With PBEsol, we obtain for the (100) face of CaFeCoC2 in I-4m2, No. 119 (8.5 Å thick) an electron work function of 4.30 eV.